Calculated properties

A neutral C interstitial in TiTaPt2Al4 (space group Pmm2) (32-atom cell) was studied in DFT (r2SCAN), where its largest displacement of a host atom equals 0.238 Å.

The neutral fluorine self-interstitial in Al1 Cs1 F6 Hg1 (space group No. 149) (supercell of 27 atoms) was studied in DFT (r2SCAN), where its largest displacement of a host atom equals 0.564 Å.